{"compound": "MgCu2SnSe4", "space_group": "Pmn21", "system": "(110) surface, 10.6 Å film", "method": "HISS+SOC", "E_vac − E_CBM [eV]": 3.84}
{"compound": "Ca3Cu4Si2", "space_group": "C2/m", "system": "Si_i^0, 27-atom cell, from the pure elements", "method": "PET-OMat-S (machine-learned potential)", "E_form [eV]": 0.11}
{"compound": "IrPtGe2 (010) surface", "space_group": "P21/m", "system": "3.7 Å film", "method": "PBEsol", "surface energy σ [J m⁻²]": 1.24}
{"compound": "Mg2Cd2S3Se", "space_group": "R3m", "method": "DD-RSH-CAM", "calculated widest band gap in the vicinity of the Fermi level [eV]": 2.908, "calculated energy separation between the highest filled and lowest empty states [eV]": 2.908}
{"compound": "TiNbCN", "space_group": "P-6m2", "method": "BLYP", "remark": "doubtful: it includes the strain energy of another functional's geometry", "enthalpy of formation [eV atom⁻¹]": -1.20}
{"compound": "Nb2O5", "space_group": "C2/m", "experiment": "Nb2O5 (U3O8 type): band gap 3.3 eV", "method": "PBEsol", "remark": "doubtful: a label or description may not fit the structure that was computed", "calculated band gap [eV]": 2.58}
{"compound": "Ca2PtAl3", "space_group": "R-3m", "method": "optB86b-vdW", "D(E) averaged from about 0.4 eV below to about 0.4 eV above EF [states/eV per atom]": 0.466}
{"compound": "Hf3Pd4", "space_group": "R-3", "system": "O_i^0, 28-atom cell, Hf-rich", "method": "PBEsol", "E_form [eV]": -3.17}
{"compound": "Cd8S5SeTe2", "space_group": "Pmm2", "system": "Mn_Cd (site 1 of 6), 1 in 16", "method": "MACE-MPA-0 (machine-learned potential)", "ΔE_sub [eV]": 0.30}
{"compound": "W2Mo2S5Te3", "space_group": "P3m1", "system": "neutral O interstitial, 48-atom cell", "method": "PBEsol0", "remark": "doubtful: the cells may differ in a second way, such as a distortion that only some of them made, so their differences needn't come from the stated change", "calculated widest band gap in the vicinity of the Fermi level [eV]": 0.535, "calculated energy separation between the highest filled and lowest empty states [eV]": 0.535}
{"compound": "HfTi2MoN4 (11-20) surface", "space_group": "P-3m1", "system": "4.4 Å film", "method": "PET-OMAD-S (machine-learned potential)", "surface energy σ [J m⁻²]": 2.48}
{"compound": "Cs2InCrCl6", "space_group": "Fm-3m", "method": "PBEsol", "remark": "not the ground state", "calculated band gap [eV]": 1.10}
{"compound": "Zr3S2Se4", "system": "V_Se^0 (site 2 of 2) in a sheet, 27-atom cell, from the pure elements", "method": "PBEsol", "remark": "doubtful", "E_form [eV]": 2.52}
{"compound": "SnGeTe3", "space_group": "P-31m", "method": "BEEF-vdW", "mean atomic volume [Å3/atom]": 34.2}
{"compound": "MgZn3O4 (110) surface", "space_group": "Cmcm", "system": "11.0 Å film", "method": "r²SCAN+rVV10", "valence band maximum below the vacuum level [eV]": 5.51}
{"compound": "LaZn2GaGe", "space_group": "P4/nmm", "system": "V_Ge^0, 40-atom cell, from the pure elements", "method": "SevenNet-0 (machine-learned potential)", "E_form [eV]": 1.24}
{"compound": "Cs2BiF6", "space_group": "Fm-3m", "method": "HSE06", "calculated band gap [eV]": 0.00}
{"compound": "Ta3NbMo2", "space_group": "P4/mmm", "method": "PET-OMat-S (machine-learned potential)", "elastic stiffness c44 [GPa]": 36.78, "ν (Hill average)": 0.393, "longitudinal acoustic velocity (polycrystalline average) [km/s]": 4.500, "vt (polycrystal) [km/s]": 1.889, "Debye temperature from elastic constants [K]": 245.9}
{"compound": "Hf2SSe3", "system": "two-dimensional crystal", "method": "r²SCAN", "a-axis length [angstrom]": 3.745, "cell parameter along the b axis [angstrom]": 12.95, "vertical distance between the top and bottom atoms [angstrom]": 3.217}
{"compound": "Ni2SiO4", "space_group": "Fd-3m", "system": "Ca_Ni, 1 in 16", "method": "PBEsol+DMFT", "max. long-lived d moment (PM state) [μ_B]": 1.881, "largest instantaneous d-shell magnetic moment [μ_B]": 1.912}
{"compound": "Ca2Cu7Al3", "space_group": "P2/m", "method": "r²SCAN-L", "D(E) averaged from about 0.4 eV below to about 0.4 eV above EF [states/eV per atom]": 0.433}
{"compound": "RhPt2Cu8", "space_group": "C2/m", "method": "HISS", "D(E) averaged from about 0.4 eV below to about 0.4 eV above EF [states/eV per atom]": 0.230}
{"compound": "double perovskite Ca3TeO6", "system": "H_O (site 2 of 3), 1 in 24", "method": "r²SCAN", "ΔE_sub [eV]": 4.85}
{"compound": "rhombohedral LaGaO3", "space_group": "R-3c", "method": "r²SCAN", "enthalpy of formation [eV atom⁻¹]": -2.97}